crystal; symmetry; system; functional; remark; result
TaVO5; Pnma; -; r2SCAN meta-GGA; -; "self-trapped hole (STH) binding energy 0.57 eV; depth of the in-gap state of the self-trapped hole 1.68 eV"
Ni20Sn3B6N; I4mm; nonmagnetic calculation; r2SCAN meta-GGA; -; formation energy per atom -0.18 eV per atom
Li7BaBi; P3m1; -; DFT (PBEsol); -; "density 2.93 g cm⁻³; formation energy ΔE_cp relative to the most competing phases 113 meV/atom; electronic DOS g(E_F) 0.66 per eV per atom"
NaSiO(OH)3; P-31c; -; HSE06 hybrid DFT; -; calculated E_g^dir 7.17 eV
TbTaC2; R-3m; (10-14)-oriented surface; r2SCAN meta-GGA; -; "adsorption energy E_ads of H at the r2SCAN level -0.93 eV; adsorption energy E_ads of Cl at the r2SCAN level -1.72 eV; difference in adsorption energies (H minus Cl) at the r²SCAN level 0.79 eV"
MgGa2I8; C2/m; (310) surface; r2SCAN+rVV10; -; surface energy σ 0.13 J/m^2
CsGaPo2; C2/c; -; r2SCAN meta-GGA; -; formation energy per atom -0.71 eV per atom
Hf15Ti7RuWO48; Cmm2; -; r2SCAN meta-GGA; -; net magnetic moment μ 0.00 μB per atom
CuSO3F; C2/m; -; r2SCAN meta-GGA; -; atomic volume 14.4 Å³/atom
HoCuIn; P-62m; -; r2SCAN meta-GGA; -; bulk modulus 86 GPa
Ni2TlPb2Bi4; Pmn2_1; -; r2SCAN meta-GGA; -; net magnetic moment μ 0.00 μB per atom
CeSnGe; Cmcm; -; DFT (PBEsol); the magnetic order is undecided; net magnetic moment μ 0.09 μB per atom
α-MnSO4; -; ion: H, by: interstitial, directions: 1; r2SCAN+U (on a learned potential's structures, which DFT didn't relax again where its forces were small, with any size correction from that potential's own relaxations); -; interstitial H migration barrier along the lowest-energy path 0.18 eV
Zr2ZnN; C2/m; -; DFT-LDA; -; formation energy per atom -1.14 eV per atom
Cu2ZrO4; I41/a; -; r2SCAN+U; -; "max. atomic moment 0.64 μ_B; net magnetization 0.00 T; ferromagnetic stabilization energy relative to the lowest competing magnetic order -2 meV per magnetic atom"
Tl2Te; P-3m1; -; HSE06 hybrid DFT; -; "calculated E_g^dir 1.17 eV; calculated electronic band gap E_g with SOC included 0.00 eV"